{"formula": "Al4 As3 In2 N3", "sg": "No. 8", "xc": "PET-OMAD-S (machine-learned potential)", "atomic volume [Å3/atom]": 17.4}
{"formula": "Ti4NbW3Cu4", "sg": "P-1", "xc": "PBEsol", "atomic volume [Å3/atom]": 14.5}
{"formula": "VMn11B2C2", "sg": "Amm2", "xc": "PBE", "atomic volume [Å3/atom]": 9.4}
{"formula": "Al1 Cr1 La2 O6", "sg": "No. 123", "xc": "r²SCAN", "remark": "not the ground state", "magnetic moment [Bohr magnetons per atom]": 0.30}